Simulation summary

With r²SCAN, we obtain for NiRhPt (Cm) a Js of 0.58 T and a P(EF) of -32 %.
Calculations on K3FeO4 (Pnma) with r2SCAN+U yield a Vzz(Fe) of -10.7 ×10²¹ V/m² and an EFG asymmetry parameter η at the Fe site of 0.60.
With HSE06, we obtain for ordered SrZnSn0.5Si0.5 (P-6m2) a calculated band gap with SOC of 0.00 eV.
Calculations on HfNb2Mo2 (Cmcm) with r²SCAN yield a Hf 5d projected DOS at the Fermi level (states/eV per Hf atom) of 0.88, a Nb 4d projected DOS at the Fermi level (states/eV per Nb atom) of 0.80 and a Mo 4d projected DOS at the Fermi level (states/eV per Mo atom) of 1.09.
With r²SCAN, we obtain for BaGd2PtO5 (P4/mbm) a shear modulus G of 62.6 GPa, an E-modulus of 164 GPa, a ν of 0.31, a density of 9.31 g/cm³, an inverse volume compressibility of 144 GPa and an A^U of 0.27.
With r2SCAN+rVV10, we obtain for Ca5Bi2As2 (Cmce) a nearest-neighbour Ca–As distance of 2.88 Å and a nearest-neighbour Ca–Bi distance of 3.17 Å.
With r²SCAN, we obtain for Y2Zn16Ga (R3m) a reflectivity (450 nm) of 69 %, a reflectivity (550 nm) of 62 %, a reflectivity (633 nm) of 60 % and a reflectivity (650 nm) of 60 %.
With r2SCAN+rVV10, we obtain for C14H12O8SZn (P2/c) a S quadrupolar coupling magnitude of 1.41 MHz and a highest-frequency S NQR line of 0.797 MHz.
Calculations on MnSb4Se7 (Cm) with r2SCAN+rVV10 yield a conduction-band effective mass of 0.22 mₑ.
Calculations on Y2ZnS4 (Pnma) with r²SCAN yield a Pugh ratio (K/G) of 2.39, a compressional wave velocity of 5.47 km s⁻¹, a transverse sound velocity of 2.83 km s⁻¹, a mean acoustic wave velocity of 3.17 km s⁻¹, a θD of 327 K and a minimum phonon thermal conductivity of 0.74 W/(m·K).
With r²SCAN, we obtain for LaScSi (P4/nmm) a reflectivity (450 nm) of 48 %, a reflectivity (550 nm) of 50 %, a reflectivity (633 nm) of 47 % and a reflectivity (650 nm) of 46 %.
Calculations on Eu2AsI (R-3m) with r2SCAN+rVV10 yield an average interband ε₂ between 800 and 2500 nm of 5.7.
Calculations on Ca2Pt2As (Immm) with r²SCAN yield an avg. Bader charge (Ca) of 1.41 e, an avg. Bader charge (Pt) of -1.11 e and an avg. Bader charge (As) of -0.61 e.
Calculations on SmFeB4 (Pbam) with r²SCAN yield a nearest-neighbour B–B distance of 1.70 Å, a nearest-neighbour Fe–B distance of 2.27 Å and a nearest-neighbour Sm–B distance of 2.64 Å.
With r2SCAN + spin-orbit coupling, we obtain for NaTaO2 (P63/mmc) a hole-band spin splitting of 0.00 meV, a valence-band spin-splitting constant of 0.00 eV Å, a spin-splitting energy ΔE (CB) of 0.00 meV and a conduction-band spin-splitting constant α of 0.00 eV Å.
Calculations on Ba2LaVO6 (Fm-3m) with r²SCAN yield a volume of 15.2 Å³/atom.
With r²SCAN, we obtain for Eu5Pd2 (C2/c) a Eu 5d projected DOS at the Fermi level (states/eV per Eu atom) of 0.62, a Eu 4f projected DOS at the Fermi level (states/eV per Eu atom) of 0.30 and a Pd 4d projected DOS at the Fermi level (states/eV per Pd atom) of 0.11.
With r2SCAN+U, we obtain for CaInCr2O8 (I-4m2) an avg. Bader charge (Ca) of 1.63 e, an avg. Bader charge (In) of 2.04 e, an avg. Bader charge (Cr) of 2.16 e and an avg. Bader charge (O) of -1.00 e.
With r2SCAN+rVV10 shifted to the HSE06 gap, we obtain for Sn2O(C4O4)·H2O (C2/m) a direct-transition absorption onset at α = 1 × 10⁴ cm⁻¹ of 3.25 eV, a calculated E_onset − Eg of 0.12 eV, a direct-transition absorption onset at α = 10 × 10⁴ cm⁻¹ of 3.79 eV, a direct absorption coefficient at 589 nm of 0.00 per μm and an ideal solar cell efficiency for a 0.5 μm thick absorber with direct absorption only of 2.4 %.
Calculations on Bi2Cu2InO4S2 (I4/mmm) with r2SCAN+rVV10 yield a S 3p projected DOS at the Fermi level (states/eV per S atom) of 0.63.
Calculations on CaIrAl2 (Cmcm) with r²SCAN yield a Vzz(Ca) of -4.33 ×10²¹ V/m², an EFG asymmetry parameter η at the Ca site of 0.60, a Ca quadrupolar coupling magnitude of 4.27 MHz, a highest-frequency Ca NQR line of 0.880 MHz, a Vzz(Al) of 3.86 ×10²¹ V/m² and an EFG asymmetry parameter η at the Al site of 0.06.
In experiments on NaNd(SO4)2·H2O (P3121), the refractive index is 1.578 (at 589 nm, middle principal value). With r2SCAN shifted to the HSE06 gap, we obtain for NaNd(SO4)2·H2O (P3121) a RI (long-wavelength limit) of 1.60, an electronic dielectric constant of 2.57, an index of refraction n for 589 nm light of 1.62, an optical birefringence (λ → ∞) of 0.035, a birefringence at 589 nm of 0.037 and an Abbe number of 74.
Calculations on K3Tl3VBr8 (R-3m) with r2SCAN+U+rVV10 yield a conduction-band effective mass of 2.70 mₑ.
With r²SCAN, we obtain for V6AlP (Pm-3) a mean V spin moment together with the spin it induces in its surroundings of 0.21 μB.
Calculations on Au3GeSb (C2/m) with r²SCAN yield a reflectivity (450 nm) of 62 %, a reflectivity (550 nm) of 65 %, a reflectivity (633 nm) of 66 % and a reflectivity (650 nm) of 66 %.
With r2SCAN+rVV10, we obtain for K2In2Te3 (C2/m) an avg. Bader charge (K) of 0.80 e, an avg. Bader charge (In) of 0.60 e and an avg. Bader charge (Te) of -0.93 e.
With r²SCAN, we obtain for TaV3C2 (Imma) a lightness in the CIE L*a*b* color space of 77, a CIELAB a* of -1, a CIELAB b* of 1 and a C* of 2.
With r2SCAN+rVV10, we obtain for AuSiTe (Pnma) (remark: metallic, and in good metals electrons carry most of the heat) a Pugh ratio (K/G) of 2.72, a compressional wave velocity of 2.73 km s⁻¹, a transverse sound velocity of 1.36 km s⁻¹, a mean acoustic wave velocity of 1.52 km s⁻¹, a θD of 153 K and a minimum phonon thermal conductivity of 0.35 W/(m·K).
With HSE06, we obtain for Li2SrZrO4 (I-42m) a calculated energy band gap of 6.04 eV.
Calculations on C10H12Ag2N2O6S8 (P2_1/c) with r2SCAN+rVV10 yield an avg. Bader charge (Ag) of 0.64 e, an avg. Bader charge (C) of -0.23 e, an avg. Bader charge (O) of -0.56 e, an avg. Bader charge (N) of 0.87 e, an avg. Bader charge (H) of 0.08 e and an avg. Bader charge (S) of 0.21 e.
With r2SCAN+rVV10, we obtain for (NH4)2Nd2(CO3)(C2O4)3·2H2O (P-1) a nearest-neighbour H–O distance of 0.97 Å, a nearest-neighbour N–H distance of 1.02 Å, a nearest-neighbour C–O distance of 1.24 Å and a nearest-neighbour Nd–O distance of 2.44 Å.
With r2SCAN+rVV10 shifted to the HSE06 gap, we obtain for Sr4BiNTe (Cmcm) a n (E ∥ a, λ = 589 nm) of 3.08, a nb(589 nm) of 3.00 and a c-axis refractive index at 589 nm of 3.15.